SnCuY3S7 in #173, +3% isotropic strain within the (0001) plane
functional: DFT (PBEsol)
static ε_r: 18.8

Na2CsH2F in #71
functional: r2SCAN meta-GGA
static ε_r: 8.5

GaSn2CuO4 in #12
functional: DFT (PBEsol)
remark: doubtful
static ε_r: 22.1

alpha-Ge3N4, [11-20] axis strained uniaxially by +1.2%
functional: DFT (PBEsol)
static ε_r: 10.0
observed: Ge3N4 (phase not stated): static permittivity 6.5 (film)